{"formula": "stannite Cu2ZnGeS4", "sg": "I-42m", "xc": "PBEsol", "energy of formation [eV/atom]": -0.49}
{"formula": "trigonal Cd₃Mg₃Se₅Te", "sg": "P3m1, #156", "xc": "r2SCAN", "volume [Å³/atom]": 28.7}
{"formula": "BaSrAl2Ga2O8", "sg": "P-3", "case": "+0.5% biaxial strain in the (0001) plane", "xc": "r2SCAN", "remark": "without LO-TO splitting", "top optical phonon [cm-1]": 909}
{"formula": "trigonal Cd₂MnI₆", "sg": "P3̄1m, #162", "case": "at the lattice parameters of Ca₂MnI₆", "xc": "r2SCAN+rVV10", "lowest optical phonon at the zone centre (negative if imaginary) [cm⁻¹]": 36.64}
{"formula": "Zn6TiO8", "sg": "Fm-3m", "case": "+0.75% uniaxial strain along [111]", "xc": "PBEsol", "volume [Å³/atom]": 10.3}
{"formula": "rhombohedral Ca₂AsPS₆", "sg": "R3, #146", "case": "+1% (0001) biaxial strain", "xc": "r2SCAN+D3(BJ)", "remark": "without LO-TO splitting", "top optical phonon [cm-1]": 569}
{"formula": "tetragonal CsK₂AgO₂", "sg": "I4/mmm, #139", "xc": "r2SCAN", "lattice constant a [Å]": 5.366, "lattice constant c [Å]": 9.934, "density [g/cm³]": 4.075, "mean distance to the nearest neighbour [Å]": 2.405}
{"formula": "magnetite (Fe₃O₄)", "sg": "Fd3̄m, #227", "case": "uniaxial strain ∥ [001]: +1.5%", "xc": "HSE06", "computed band gap [eV]": 0.00}
{"formula": "tetragonal TiNb₂Ga", "sg": "P4₂/mmc, #131", "xc": "BEEF-vdW", "density of states within about 0.2 eV of the Fermi level [states/eV per atom]": 1.426}
{"formula": "BaCaScNbO6", "sg": "F-43m", "xc": "HISS", "computed band gap [eV]": 5.02}
{"formula": "tetragonal CaMgO₂", "sg": "P4/nmm, #129", "xc": "PBEsol+D3", "computed band gap [eV]": 2.72}
{"formula": "rhombohedral AuInS₂", "sg": "R3̄m, #166", "xc": "PBEsol", "elastic constant C33 [GPa]": 248.6, "elastic constant C44 [GPa]": 5.57, "Poisson's ratio (Hill average)": 0.398, "longitudinal speed of sound in a polycrystal [km/s]": 3.597, "transverse speed of sound in a polycrystal [km/s]": 1.482, "elastic Debye temperature [K]": 174.5}
{"formula": "rhombohedral AlSbO₃", "sg": "R3m, #160", "xc": "r2SCAN", "density [g/cm³]": 5.761, "mean distance to the nearest neighbour [Å]": 1.891, "lattice constant a [Å]": 5.387, "lattice constant c [Å]": 6.770, "mean distance from the Al site to its 6 nearest neighbours [Å]": 1.939}
{"formula": "CsK4CuO2Se", "sg": "P4/mmm", "xc": "r2SCAN+D3(BJ)-ATM", "remark": "without LO-TO splitting", "top optical phonon [cm-1]": 643}
{"formula": "monoclinic ordered AlSCl₀.₅Br₀.₅", "sg": "Cm, #8", "xc": "rSCAN", "computed band gap [eV]": 3.81}
{"formula": "tetragonal Al₃NAs₂", "sg": "I4̄m2, #119", "case": "+3% (001) biaxial strain", "xc": "GW (G0W0 from r2SCAN)", "computed smallest direct gap [eV]": 1.620}
{"formula": "trigonal HfPtS₄", "sg": "P3̄m1, #164", "case": "+2% biaxial strain parallel to (0001), zero out-of-plane strain", "xc": "SevenNet-0+D3(BJ) (machine-learned potential)", "energy relative to the unstrained cell [meV/atom]": 8.053, "mean in-plane stress, positive in tension [GPa]": 3.260}
{"formula": "CaSn4", "sg": "I4/mmm", "xc": "PET-MAD-S 1.6 (machine-learned potential)", "energy of formation [eV/atom]": -0.07}
{"formula": "In4Al3P2Sb5", "sg": "R3m", "xc": "MACE-MPA-0 (machine-learned potential)", "shear modulus (Hill average) [GPa]": 19.67, "Young's modulus (Hill average) [GPa]": 51.92, "elastic constant C11 [GPa]": 78.01, "elastic constant C12 [GPa]": 33.84, "elastic constant C13 [GPa]": 30.09, "elastic constant C33 [GPa]": 88.21}
{"formula": "orthorhombic Mg₄YSc₃Ir₂", "sg": "Amm2, #38", "case": "-2.25% biaxial strain parallel to (010), zero out-of-plane strain", "xc": "r2SCAN", "mean distance to the nearest neighbour [Å]": 2.878, "shortest distance from Sc to its first shell of neighbours [Å]": 2.703, "longest distance from Sc to its first shell of neighbours [Å]": 2.811}
{"formula": "tetragonal BaCuP", "sg": "I4₁md, #109", "xc": "r2SCAN", "lowest optical phonon at the zone centre (negative if imaginary) [cm⁻¹]": 68.98}
{"formula": "orthorhombic Sb₄O₄TeS", "sg": "Cmmm, #65", "xc": "HSE06", "volume [Å³/atom]": 17.2}
{"formula": "tetragonal ordered Zr₀.₅Hf₀.₅Ru", "sg": "P4/mmm, #123", "xc": "PET-OMat-S (machine-learned potential)", "volume [Å³/atom]": 17.3}
{"formula": "trigonal Hf₂ZrS₄Te₂", "sg": "P3m1, #156", "case": "under 1 GPa", "xc": "r2SCAN+D3(BJ)", "computed band gap [eV]": 0.00}